DFT results

Q: What does PBEsol+SOC give for L10 IrMn (+2.25% strain along [001], no Poisson relaxation)?
A: The density of states within about 0.4 eV of the Fermi energy is 1.134 states/eV per atom, the largest on-site spin moment is 2.674 μB and the largest magnitude of the atomic orbital moment μ_L is 0.089 μB.

Task: estimate the r2SCAN result for Cu2ZnI2Cl2 (Cmm2).
Answer: cell volume per atom 26.4 Å³/atom

Q: What does PBEsol give for Ba2MgF6 (P-3m1)?
A: The c13 is 57.71 GPa, the c33 is 124.6 GPa, the c44 is 37.39 GPa, the ν_H is 0.295, the v_L (polycrystal) is 4.838 km s⁻¹ and the isotropic aggregate V_S is 2.610 km s⁻¹.

Q: What does r2SCAN give for LiCd2GaTe4 (I-42m) (at 6 GPa)?
A: The cell volume per atom is 28.7 Å³/atom.

Task: estimate the MACE-MPA-0+D3(BJ) (machine-learned potential) result for Sr2AlNbO6 (Fm-3m).
Answer: enthalpy of formation -3.21 eV per atom

Task: estimate the PBEsol result for Cu3Si (P63/mmc).
Answer: room-temperature resistivity 6.1 μΩ·cm
When Cu3Si (phase not stated) is measured, the resistivity is 53 μΩ cm (film, 293 K).

Task: estimate the PBEsol result for Ba2CuO3 (Immm) (biaxial ε_∥ = -0.75%, (001) plane) (remark: without LO-TO splitting).
Answer: highest phonon wavenumber at q = 0 (without LO–TO splitting) 460 1/cm

Q: What does HSE06 give for CsHO (Cmc21) (biaxial ε_∥ = -3%, (001) plane)?
A: The lowest zone-center optical phonon frequency (negative if imaginary) is 51.63 1/cm.